Simulation summary

MACE-MPA-0 (machine-learned potential) predicts that a niobium substitutional on bismuth (Nb(Bi)) (site 2 of 2) in GeBi4Te7 [P-3m1, #164] (1 in 12) (remark: doubtful: it includes the strain energy of another functional's geometry) has a substitution energy of 0.58 eV.

GGA-PBEsol predicts that ScBiO4 [P2/c, #13] has a shear modulus (Hill average) of 63.47 GPa, a Young's modulus (Hill average) of 165.6 GPa, a Poisson's ratio (Hill average) of 0.305, a longitudinal speed of sound in a polycrystal of 5.684 km/s and a transverse speed of sound in a polycrystal of 3.012 km/s.

HSE06 predicts that neutral antisite titanium on the cobalt sublattice (Ti(Co)) (site 2 of 3) in Ti2WCo9 [R3m, #160] (36-atom cell) has a density of states within about 0.4 eV of the Fermi level of 0.374 states/eV per atom.

r²SCAN gives the (11-20) surface of LaFe [R-3m] (5.9 Å film) (remark: doubtful) a surface energy of 1.01 J/m2.

r2SCAN+SOC predicts that Ir substituting for Si in FeSi2 [P4/mmm] (1 in 16) has a density of states within about 0.4 eV of the Fermi level of 0.331 states/eV per atom.

HSE06 predicts that LaNb2Al4 [I4/mmm, #139] has a density of states within about 0.4 eV of the Fermi level of 0.577 states/eV per atom.

HSE06 gives MnPt2Al(110) surface [P4/mmm, #123] (12.1 Å film) (remark: not the ground state) a magnetic moment of 1.14 μB/atom.

r²SCAN predicts that Y2ZnSn(010) surface [P21/m, #11] (8.4 Å film) has a density of states within about 0.2 eV of the Fermi level of 0.858 states/eV per atom.